DFT results

pristine TiN(100), reaction [CHO2]* + MoCl5 → Cl* + [CHO2]MoCl4* at a full inhibitor layer of HCOOH (bound by HCOOH → CHO2* + ½ H2; 5.6 per nm²), 1.78 nm² cell, gas at 10 Pa / transition-state theory on rev-vdW-DF2//r2SCAN+rVV10 (remark: not checked against measurements; each molecule is taken to wait as the bound ion; from a constrained structure, not a true saddle; its electronic state is in doubt; the adsorbed precursor is ionized, so this holds only at about one per cell; the product can fall back, so it assumes a further step that takes 1 s; with estimated vibrations) / log10(net TOF / s⁻¹) at 250 °C, without competing reactions -6.1 / log10(net TOF / s⁻¹) at 400 °C, without competing reactions -8.0 / log10(net TOF / s⁻¹) at 550 °C, without competing reactions -9.3
pristine W(110), reaction [C2H6N]* + Hf(OtBu)4 → OtBu* + [C2H6N]Hf(OtBu)3 (Hf(OtBu)4 = tetrakis(tert-butoxo)hafnium) at a full inhibitor layer of bis(dimethylamino)dimethylsilane (bound by SiMe2(NMe2)2 → SiC4H12N* + C2H6N*; 1.3 per nm²), 1.48 nm² cell, gas at 10 Pa / transition-state theory on optB88-vdW//r2SCAN+rVV10 (remark: not checked against measurements; from a constrained structure, not a true saddle; the final products' energy is unknown; with estimated vibrations) / log10(net TOF / s⁻¹) at 150 °C, without competing reactions -43.4 / log10(net TOF / s⁻¹) at 250 °C, without competing reactions -36.6 / log10(net TOF / s⁻¹) at 350 °C, without competing reactions -31.8
amorphous TiO₂ with 4.1 OH/nm², reaction C5H7O2* + H* → Hacac at a full inhibitor layer of acetylacetone (enol) (bound by Hacac + OH* → C5H7O2* + H2O; 2.0 per nm²), 1.46 nm² cell / transition-state theory on r2SCAN+rVV10 (remark: this method missed its lab check on layers' densities and losses; a higher saddle may lie on the way; one patch of a glass that a learned potential made; the loss may only thin the layer) / log10(net TOF / s⁻¹) at 150 °C, without competing reactions -2.7 / log10(net TOF / s⁻¹) at 250 °C, without competing reactions 1.3 / log10(net TOF / s⁻¹) at 350 °C, without competing reactions 4.1 / log10(net TOF / s⁻¹) at 450 °C, without competing reactions 6.0
amorphous SiO2 with 4.1 OH per nm², reaction O-H* + Ru(tmm)(CO)3 → O-Ru(CO)3(tmm·H)* (Ru(tmm)(CO)3 = tricarbonyl(trimethylenemethane)ruthenium) at a full inhibitor layer of 1,3-dimethylimidazol-2-ylidene (bound by IMe + H* → C5H9N2*; 0.7 per nm²), 1.45 nm² cell, gas at 10 Pa / transition-state theory on HSE06-D3(BJ)//r2SCAN+rVV10 (remark: not checked against measurements; one patch of a glass that a learned potential made; the product can fall back, so it assumes a further step that takes 1 s; the slab has a lower form; with estimated vibrations) / log10(net TOF / s⁻¹) at 150 °C, without competing reactions -9.7 / log10(net TOF / s⁻¹) at 250 °C, without competing reactions -10.5 / log10(net TOF / s⁻¹) at 350 °C, without competing reactions -11.1
amorphous WO₃ with 4.1 OH/nm² (model of the native oxide on W), reaction MoCl5 → MoCl4* + Cl* at a full inhibitor layer of butylphosphonic acid (bound by BuPO3H2 + OH* → PC4H10O3* + H2O; 1.4 per nm²), less one molecule per cell,, 1.46 nm² cell, gas at 10 Pa / transition-state theory on rev-vdW-DF2//r2SCAN+rVV10 (remark: not checked against measurements; an unconfirmed saddle; one patch of a glass that a learned potential made; the product can fall back, so it assumes a further step that takes 1 s; with estimated vibrations) / log10(net TOF / s⁻¹) at 250 °C, without competing reactions -6.3 / log10(net TOF / s⁻¹) at 400 °C, without competing reactions -7.9 / log10(net TOF / s⁻¹) at 550 °C, without competing reactions -8.9
amorphous Al₂O₃ with 7.2 OH/nm², reaction O-[C4H12NSi]* + Ru(EtCp)2 → O-Ru(EtCp)* + [C4H12NSi]EtCp (Ru(EtCp)2 = bis(ethylcyclopentadienyl)ruthenium) at a full inhibitor layer of bis(dimethylamino)dimethylsilane (bound by SiMe2(NMe2)2 + H* → SiC4H12N* + C2H7N; 1.8 per nm²), 1.11 nm² cell, gas at 10 Pa / transition-state theory on ωB97M-V//r2SCAN+rVV10 (remark: not checked against measurements; from a constrained structure, not a true saddle; one patch of a glass that a learned potential made; the final products' energy is unknown; the slab has a lower form; with estimated vibrations) / log10(net TOF / s⁻¹) at 150 °C, without competing reactions -68.1 / log10(net TOF / s⁻¹) at 250 °C, without competing reactions -55.6 / log10(net TOF / s⁻¹) at 350 °C, without competing reactions -47.1
silicon (100)-(2×1) surface in which every dimer carries one OH group and one hydrogen atom (OH always on the same side of the row), reaction O-H* + SiMe3(NMe2) → O-SiMe3* + HNMe2 (SiMe3(NMe2) = (dimethylamino)trimethylsilane), 1.18 nm² cell, gas at 10 Pa / transition-state theory on optB88-vdW//r2SCAN+rVV10 (remark: r2SCAN+rVV10 missed its lab check on sticking probabilities) / log10(net TOF / s⁻¹) at 150 °C, without competing reactions 0.9 / log10(net TOF / s⁻¹) at 250 °C, without competing reactions 0.3 / log10(net TOF / s⁻¹) at 350 °C, without competing reactions -0.2 / log10(net TOF / s⁻¹) at 450 °C, without competing reactions -0.4
a-Si₃N₄ with 4.3 NH₂/nm² and 4.3 NH/nm², reaction [C3H4F3S]* + MoCl5 → Cl* + [C3H4F3S]MoCl4 at a full inhibitor layer of CF3C2H4SH (bound by CF3C2H4SH + NH2* → C3H4SF3* + NH3; 3.4 per nm²), 1.16 nm² cell, gas at 10 Pa / transition-state theory on optB88-vdW//r2SCAN+rVV10 (remark: not checked against measurements; an unconfirmed saddle; its edge-sharing tetrahedra may be unusually reactive; one patch of a glass that a learned potential made; the separated products may be too high; the slab has a lower form; with estimated vibrations) / log10(net TOF / s⁻¹) at 250 °C, without competing reactions -8.2 / log10(net TOF / s⁻¹) at 400 °C, without competing reactions -6.8 / log10(net TOF / s⁻¹) at 550 °C, without competing reactions -5.9
model native oxide of Mo: a-MoO₃, 4.1 OH nm⁻², reaction O-H* + HfCl4 → O-HfCl3* + HCl at a full inhibitor layer of acetic acid (bound by AcOH + OH* → C2H3O2* + H2O; 4.1 per nm²), less one molecule per cell,, 1.46 nm² cell, gas at 10 Pa / transition-state theory on ωB97M-V//r2SCAN+rVV10 (remark: not checked against measurements; a structure isn't fully relaxed; from a constrained structure, not a true saddle; one patch of a glass that a learned potential made; the reference layer relaxed to a lower form; the true top may be higher; with estimated vibrations) / log10(net TOF / s⁻¹) at 150 °C, without competing reactions 4.2 / log10(net TOF / s⁻¹) at 250 °C, without competing reactions 4.1 / log10(net TOF / s⁻¹) at 350 °C, without competing reactions 4.0
amorphous HfO₂ with 6.7 OH/nm², reaction MoO2Cl2 → MoO2Cl* + Cl* at a full inhibitor layer of butylphosphonic acid (bound by BuPO3H2 + OH* → PC4H10O3* + H2O; 3.3 per nm²), 1.19 nm² cell, gas at 10 Pa / transition-state theory on HSE06-D3(BJ)//r2SCAN+rVV10 (remark: not checked against measurements; an unconfirmed saddle; one patch of a glass that a learned potential made; the product can fall back, so it assumes a further step that takes 1 s; with estimated vibrations) / log10(net TOF / s⁻¹) at 250 °C, without competing reactions -4.7 / log10(net TOF / s⁻¹) at 400 °C, without competing reactions -6.7 / log10(net TOF / s⁻¹) at 550 °C, without competing reactions -8.0
pristine Ru(0001), reaction HfCl4 → HfCl3* + Cl* at a full inhibitor layer of aniline (bound by aniline → C6H6N* + ½ H2; 1.9 per nm²), 1.57 nm² cell, gas at 10 Pa / transition-state theory on optB88-vdW//r2SCAN+rVV10 (remark: not checked against measurements; the product can fall back, so it assumes a further step that takes 1 s; with estimated vibrations) / log10(net TOF / s⁻¹) at 150 °C, without competing reactions 2.2 / log10(net TOF / s⁻¹) at 250 °C, without competing reactions 1.9 / log10(net TOF / s⁻¹) at 350 °C, without competing reactions 1.7
amorphous Ta₂O₅ with 4.7 OH/nm², reaction O-H* + Hf(NO3)4 → O-Hf(NO3)3* + HNO3, 1.27 nm² cell, gas at 10 Pa / transition-state theory on r2SCAN+rVV10 (remark: this method missed its lab check on sticking probabilities; one patch of a glass that a learned potential made; the saddle may be that of another motion; the slab has a lower form) / log10(net TOF / s⁻¹) at 150 °C, without competing reactions -2.5 / log10(net TOF / s⁻¹) at 250 °C, without competing reactions 0.7 / log10(net TOF / s⁻¹) at 350 °C, without competing reactions 2.8 / log10(net TOF / s⁻¹) at 450 °C, without competing reactions 3.7
pristine Cu(111), reaction [C11H19O2]* + Ru(tmm)(CO)3 → [C11H19O2]Ru(tmm)(CO)2* + CO (Ru(tmm)(CO)3 = tricarbonyl(trimethylenemethane)ruthenium) at a full inhibitor layer of 2,2,6,6-tetramethyl-3,5-heptanedione (enol) (bound by Hthd → C11H19O2* + ½ H2; 1.3 per nm²), 1.48 nm² cell, gas at 10 Pa / transition-state theory on optB88-vdW//r2SCAN+rVV10 (remark: not checked against measurements; from a constrained structure, not a true saddle; with estimated vibrations) / log10(net TOF / s⁻¹) at 150 °C, without competing reactions -16.8 / log10(net TOF / s⁻¹) at 250 °C, without competing reactions -13.7 / log10(net TOF / s⁻¹) at 350 °C, without competing reactions -11.5
hydroxylated (1̄11) surface of monoclinic ZrO₂, with 4.5 bridging OH groups per nm², reaction Hacac → acac* + H* (by O-H scission; Hacac = acetylacetone (enol)), 1.33 nm² cell, gas at 10 Pa / transition-state theory on HSE06-D3(BJ)//r2SCAN+rVV10 (remark: r2SCAN+rVV10 missed its lab check on sticking probabilities; a lower path may exist; the product can fall back, so it assumes a further step that takes 1 s) / log10(net TOF / s⁻¹) at 150 °C, without competing reactions 4.4 / log10(net TOF / s⁻¹) at 250 °C, without competing reactions 2.0 / log10(net TOF / s⁻¹) at 350 °C, without competing reactions -0.6 / log10(net TOF / s⁻¹) at 450 °C, without competing reactions -2.4
pristine Co(0001), reaction Ru(tmm)(CO)3 → Ru(tmm)(CO)2* + CO* (Ru(tmm)(CO)3 = tricarbonyl(trimethylenemethane)ruthenium) at a full inhibitor layer of aniline (bound by aniline → C6H6N* + ½ H2; 2.0 per nm²), 1.47 nm² cell, gas at 10 Pa / transition-state theory on optB88-vdW//r2SCAN+rVV10 (remark: not checked against measurements; from a constrained structure, not a true saddle; the inhibitors move aside, over an unknown barrier; the top may be a constrained point on the way into the layer; with estimated vibrations) / log10(net TOF / s⁻¹) at 150 °C, without competing reactions -3.9 / log10(net TOF / s⁻¹) at 250 °C, without competing reactions -3.5 / log10(net TOF / s⁻¹) at 350 °C, without competing reactions -3.1
pristine Mo(110), reaction MoO2Cl2 → MoO2Cl* + Cl* at a full inhibitor layer of ethanol (bound by EtOH → C2H5O* + ½ H2; 5.9 per nm²), 1.54 nm² cell, gas at 10 Pa / transition-state theory on optB88-vdW//r2SCAN+rVV10 (remark: not checked against measurements; from a constrained structure, not a true saddle; the adsorbed precursor is ionized, so this holds only at about one per cell; the inhibitors move aside, over an unknown barrier; the top may be a constrained point on the way into the layer; with estimated vibrations) / log10(net TOF / s⁻¹) at 250 °C, without competing reactions 4.2 / log10(net TOF / s⁻¹) at 400 °C, without competing reactions 3.9 / log10(net TOF / s⁻¹) at 550 °C, without competing reactions 1.0
AlN(0001) surface terminated by NH₂ on three quarters of the top Al and by NH₃ on the remaining quarter, reaction AcOH → C2H3O2* + H* (AcOH = acetic acid), 1.00 nm² cell, gas at 10 Pa / transition-state theory on r2SCAN+rVV10 (remark: this method missed its lab check on sticking probabilities; the polar slab has an unscreened field; the product can fall back, so it assumes a further step that takes 1 s) / log10(net TOF / s⁻¹) at 150 °C, without competing reactions -3.5 / log10(net TOF / s⁻¹) at 250 °C, without competing reactions -5.3 / log10(net TOF / s⁻¹) at 350 °C, without competing reactions -6.6 / log10(net TOF / s⁻¹) at 450 °C, without competing reactions -7.4